Ni7Cd (Fm-3m)
functional: r²SCAN
remark: doubtful
compression modulus: 187 GPa

ordered HfSn$_{0.5}$Ge$_{0.5}$O$_{4}$ (Cmmm)
functional: vdW-DF
ΔH$_{f}$: -2.6 eV/atom